Computed values

[vdW-DF2] Hf3Zr5N8 in P-1: density of states within about 0.4 eV of the Fermi level = 0.320 states/eV per atom
[HSE06] hexagonal In5 Pt1 Y3 in P-62m (remark: doubtful: it includes the strain energy of another functional's geometry): energy of formation = -0.81 eV/atom
[r2SCAN] orthorhombic In4 Ir1 La1 in Pmma (remark: doubtful: the average over energy may be far from the value at the Fermi level itself, and can even change the other way): density of states within about 0.4 eV of the Fermi level = 0.398 states/eV per atom
[v2-sregTM] cubic B12 Np1 in Fm-3m, (001)-oriented surface, 7.4-Å-thick slab: calculated band gap = 0.00 eV
[MACE-MPA-0 (machine-learned potential)] tetragonal La1 Mg1 Rh1 Si2 in I-4m2, Sn on the Si site, substitution level 1/10: substitution energy = 0.66 eV
[PBEsol] Zr2Co2Sn in P4/mbm: density of states within about 0.2 eV of the Fermi level = 0.807 states/eV per atom, shear modulus (Hill average) = 59.46 GPa, Young's modulus (Hill average) = 158.2 GPa, elastic constant C11 = 226.9 GPa, elastic constant C12 = 115.5 GPa, elastic constant C13 = 126.2 GPa
[r2SCAN] monoclinic Al1 B1 Mn1 in C2/m: volume = 10.3 Å³/atom
[HSE06] trigonal Cl6 Cs1 Li1 Sn1 in P312, (11-20)-oriented surface, 9.8-Å-thick slab: calculated band gap = 2.91 eV
[MS-B86bl] SrMgPd2Ga in I-4m2, Al substituting for Ga, 1 in 5 (remark: doubtful: it includes the strain energy of another functional's geometry): substitution energy = -0.04 eV
[r2SCAN] cubic Ga1 In1 La2 in Fm-3m, (110)-oriented surface, 16.2-Å-thick slab: work function = 2.97 eV
[PBE0] rhombohedral Cd1 Cr1 F6 in R-3 (remark: doubtful): calculated widest gap near the Fermi level = 3.855 eV
[vdW-DF3-opt2] AgCuCdSnSe4 in I-4, Cl substituting for Se, 1 in 20: calculated widest gap near the Fermi level = 0.225 eV, calculated gap between filled and empty levels = 0.000 eV
[r2SCAN+SOC] monoclinic Hf1 N8 Zr7 in C2/m: density of states within about 0.4 eV of the Fermi level = 0.326 states/eV per atom
[LDA] tetragonal Co1 Fe2 Mn1 Pt2 in P4mm, (110)-oriented surface, 3.7-Å-thick slab: work function = 4.97 eV
[PET-OMat-S (machine-learned potential)] monoclinic Al1 Nb4 W1 in C2/m: shear modulus (Hill average) = 48.90 GPa, Young's modulus (Hill average) = 133.6 GPa, highest zone-centre vibration of the computed cell = 293.3 cm⁻¹, Poisson's ratio (Hill average) = 0.366, longitudinal speed of sound in a polycrystal = 5.033 km/s, transverse speed of sound in a polycrystal = 2.315 km/s
[HSE06+D3(BJ)] tetragonal Hf1 Se1 Ta1 in P4/nmm, 2D sheet, 1 layer thick (remark: doubtful: it includes the strain energy of another functional's geometry): energy of formation = -0.74 eV/atom